DFT results

Calculations on a neutral vacant Ge site (site 5 of 5) in Ge13Si (space group R3) (42-atom host supercell) with HSE06 yield a computed energy gap between occupied and unoccupied states of 0.000 eV.
With r2SCAN, we obtain for the (100) facet of In3NP2 (space group Imm2) (slab thickness = 7.9 Å) a surface energy per unit area of 0.74 J m-2.
Calculations on TiCo7 (space group Fm-3m) with r2SCAN (remark: doubtful) yield a lattice parameter a of 7.128 Å.
With r2SCAN+rVV10+SOC, we obtain for a neutral vacant S site (next to 1 Mg and 3 Zn) in Mg3Zn3S2Te4 (space group Cm) (36-atom simulation cell, with respect to the elemental phases) (remark: doubtful: it includes the strain energy of another functional's geometry) an E_f of 4.05 eV.
With r2SCAN, we obtain for a Pt atom occupying a Nb lattice site in Nb2AlC MAX phase (space group P63/mmc) (on 1 of 16 sublattice sites) an electronic density of states near the Fermi level (within about 0.4 eV) of 0.370 states/eV per atom.
Calculations on a neutral vacant Sn site in Pt6PdSn (space group P4/mmm) (32-atom simulation cell, with respect to the elemental phases) with PET-OMat-S (machine-learned potential) yield an E_f of 2.10 eV.
Calculations on a film with its surfaces parallel to the (100) planes of HfCuSi2 (~7 Å thick, outermost Cu replaced by Ag) with PBEsol yield a work function Φ of 4.56 eV.
With PBEsol, we obtain for Nb8AsP7 (space group Cmm2) an electronic density of states near the Fermi level (within about 0.4 eV) of 0.265 states/eV per atom.
With optPBE-vdW, we obtain for a Cl atom occupying a Te lattice site in Hf5Te4 (space group I4/m) (on 1 of 12 sublattice sites) a substitution energy E_sub of 0.30 eV.
With PET-MAD-S 1.6 (machine-learned potential), we obtain for KC2N2I (space group C2/m) a mean atomic volume of 25.4 Å3/atom.
With HISS, we obtain for the (010) facet of Ru2AgCu3 (space group Amm2) (slab thickness = 6.3 Å) a computed energy band gap of 0.00 eV.
Calculations on HfNbAg (space group P4/nmm) with PBEsol yield a formation energy of -0.10 eV per atom.
Calculations on PdNb2Se2S4 (space group C2/m) with r2SCAN+D3(BJ) yield a mean interatomic distance between sulfur and its 3 nearest neighbouring atoms of 2.478 Å and a mean interatomic distance between selenium and its 3 nearest neighbouring atoms of 2.566 Å.
With MACE-MPA-0 (machine-learned potential), we obtain for La2Ni4P3 (space group I-4m2) a shear modulus (VRH average) of 50.80 GPa, a VRH Young's modulus of 133.8 GPa, a single-crystal elastic constant C11 of 197.0 GPa, a single-crystal elastic constant C12 of 83.93 GPa, a single-crystal elastic constant C13 of 82.11 GPa and a single-crystal elastic constant C33 of 202.6 GPa.
Calculations on the (100) facet of CaCuAl (space group Pnma) (slab thickness = 7.0 Å) with HSE06 (remark: doubtful: it includes the strain energy of another functional's geometry) yield a surface energy per unit area of 1.01 J m-2.
With HSE06, we obtain for the (100) facet of NiCu2Al (space group I-4m2) (slab thickness = 5.4 Å) (remark: doubtful) an electronic density of states near the Fermi level (within about 0.2 eV) of 0.333 states/eV per atom.
With mBEEF, we obtain for a Cd atom occupying a Ca lattice site (12-fold site) in Ca3Pd9B2Sn (space group P-3m1) (on 1 of 6 sublattice sites) (remark: doubtful: it includes the strain energy of another functional's geometry) a substitution energy E_sub of 1.17 eV.
Calculations on In3Al4AsSb6 (space group Cm) with r2SCAN yield a lattice parameter a of 7.683 Å, a unit-cell parameter b of 4.435 Å and a lattice constant c of 25.51 Å.
Calculations on PtCo2Rh3Al6 (space group Cmmm) with r2SCAN yield a total magnetic moment per atom of 0.13 μB/atom.
Calculations on Mn2Ga2Si (space group P-3m1) with r2SCAN+SOC yield an electronic density of states near the Fermi level (within about 0.2 eV) of 0.483 states/eV per atom, a maximum atom-resolved spin moment of 2.592 Bohr magnetons and a largest orbital moment magnitude on any atom of 0.019 Bohr magnetons.
With MACE-MPA-0 (machine-learned potential), we obtain for the (110) facet of PdNiSb (space group F-43m) (slab thickness = 6.2 Å) a surface energy per unit area of 0.96 J m-2.
With vdW-DF2, we obtain for Zn substituting for Fe in FeN2 (space group Pnnm) (1 in 8) a substitution energy E_sub of 0.80 eV.
With TM, we obtain for Ti2Mo8Ge3Si3 (space group P1) an electronic density of states near the Fermi level (within about 0.4 eV) of 0.588 states/eV per atom.
Calculations on rock-salt ScN (space group Fm-3m) with HSE06 yield an electronic density of states near the Fermi level (within about 0.4 eV) of 0.002 states/eV per atom.